DFT results

tetragonal Ir$_{8}$Pd in I4/mmm was studied in PET-MAD-S 1.6 (machine-learned potential) (remark: without LO-TO splitting), where its top zone-centre optical mode equals 192 cm⁻¹.